At the RPBE//rev-vdW-DF2 level, Zn(C2H5)2 adsorbed on the Mo(110) surface with 2.3 preadsorbed acetylacetonate ligands per nm² (1.75 nm² cell, acac: acetylacetonate) (remark: the same calculation in rev-vdW-DF2 missed its lab check on clean surfaces; it may split as it lands; the layer has a lower arrangement that the search missed) shows an E_ad (negative = bound) of 0.77 eV.

At the ωB97M-V//r2SCAN+rVV10 level, Sn(NMe2)4 adsorbed on Ge(100)-(2×1), with one OH and one H on each dimer, and every OH on the same side of the row (adsorbed without dissociation, 0.78/nm²) (remark: not checked against measurements; at best metastable, as a reacted form is lower in r2SCAN+rVV10) shows an energy of adsorption, negative when adsorption is favorable of -1.10 eV.

At the HSE06-D3//r2SCAN+rVV10 level, WF6 on fluorinated bixbyite Y2O3(111) (9.3 F/nm²) (adsorbed without dissociation, 0.52/nm²) (remark: not checked against measurements; one of several forms of this termination) shows an energy of adsorption, negative when adsorption is favorable of -2.38 eV.

At the RPBE//rev-vdW-DF2 level, a chemisorbed I atom on cyclopentadienyl-modified Ir(111) (1.9 ligands/nm²) (periodic surface cell of 1.61 square nanometres) (remark: the same calculation in rev-vdW-DF2 missed its lab check on clean surfaces; the layer has a lower arrangement that the search missed) shows an E_ad (negative = bound) of -2.01 eV.